Computed values

When Cs$_5$S$_2$F (#15) is calculated with r2SCAN+rVV10, the NN Cs–F separation is 2.92 Å and the NN Cs–S separation is 3.35 Å.
When Sc$_2$ZrPdO (#123) is calculated with r2SCAN meta-GGA, the NN Sc–O separation is 2.16 Å, the NN Zr–O separation is 2.22 Å and the NN Zr–Pd separation is 3.05 Å.